Q: What does CCSD(T)//ωB97X-D3(BJ) give for H-atom loss on electron ionization of gaseous WO$_{2}$H$_{2}$ (products: WO$_{2}$H⁺ + H + 2 e⁻) (remark: not checked against measurements; some of this molecule's thresholds have a large triples correction)?
A: The minimum energy thermochemically required for the reaction at 0 K is 12.31 eV.

Q: What does B2GP-PLYP-D3(BJ)//ωB97X-D3(BJ) give for the gas-phase dissociative ionization e⁻ + GeH3(SiMe3) → GeH2(SiMe3) + H⁺ + 2 e⁻ (remark: not checked against measurements)?
A: The minimum energy thermochemically required for the reaction at 0 K is 16.95 eV.

Q: What does r²SCAN-D4//ωB97X-D3(BJ) give for the gas-phase dissociative ionization e⁻ + RuMe(CO) → RuMe + CO⁺ + 2 e⁻ (remark: not checked against measurements)?
A: The minimum energy thermochemically required for the reaction at 0 K is 16.29 eV.

Q: What does CCSD(T)//ωB97X-D3(BJ) give for ReH$_{3}$⁻ formation by electron attachment to gas-phase ReH$_{4}$ with loss of a neutral hydrogen atom (remark: not checked against measurements)?
A: The minimum energy thermochemically required for the reaction at 0 K is 1.37 eV.

Q: What does B2GP-PLYP-D3(BJ)//ωB97X-D3(BJ) give for the gas-phase dissociative electron attachment e⁻ + SiMe3(NHtBu) → SiMe3⁻ + NHtBu (remark: not checked against measurements)?
A: The minimum energy thermochemically required for the reaction at 0 K is 3.57 eV.

Q: What does B2GP-PLYP-D3(BJ)//ωB97X-D3(BJ) give for GeClBr⁻ formation by electron attachment to gas-phase GeClBr$_{2}$ with loss of a neutral bromine atom (remark: not checked against measurements)?
A: The minimum energy thermochemically required for the reaction at 0 K is -0.06 eV.

Task: estimate the ωB97M-V//ωB97X-D3(BJ) result for the gas-phase ion-pair formation e⁻ + WHF4 → WHF3⁺ + F⁻ + e⁻ (remark: not checked against measurements).
Answer: minimum energy thermochemically required for the reaction at 0 K 10.21 eV

Q: What does PBE0-D3(BJ)//ωB97X-D3(BJ) give for the gas-phase dissociative ionization e⁻ + GeH3(OSiMe3) → GeH3 + OSiMe3⁺ (rearranged) + 2 e⁻ (remark: not checked against measurements)?
A: The minimum energy thermochemically required for the reaction at 0 K is 10.29 eV.

Task: estimate the r²SCAN-D4//ωB97X-D3(BJ) result for the gas-phase dissociative electron attachment e⁻ + Si(OH)(OEt) → Si(OEt) + OH⁻ (remark: not checked against measurements).
Answer: minimum energy thermochemically required for the reaction at 0 K 3.55 eV

Task: estimate the PBE0-D3(BJ)//ωB97X-D3(BJ) result for the Nb(O)H + H⁺ + 2e⁻ channel in the electron ionization of gas-phase Nb(O)H$_{2}$ (remark: not checked against measurements).
Answer: minimum energy thermochemically required for the reaction at 0 K 16.40 eV

Task: estimate the CCSD(T)//ωB97X-D3(BJ) result for the gas-phase dissociative electron attachment e⁻ + GeH2Me → GeHMe + H⁻ (remark: not checked against measurements).
Answer: minimum energy thermochemically required for the reaction at 0 K 1.66 eV

Task: estimate the PBE0-D3(BJ)//ωB97X-D3(BJ) result for the gas-phase ion-pair dissociation e⁻ + HfOCl$_{2}$ → HfCl$_{2}$⁺ + O⁻ + e⁻ (remark: not checked against measurements).
Answer: minimum energy thermochemically required for the reaction at 0 K 13.20 eV